{"compound": "gas-phase dissociative ionization e⁻ + SeMe(SiH3) → SeMe + SiH3⁺ + 2 e⁻", "method": "ωB97M-V//ωB97X-D3(BJ)", "remark": "not checked against measurements", "thermodynamic threshold energy at 0 K [eV]": 11.08}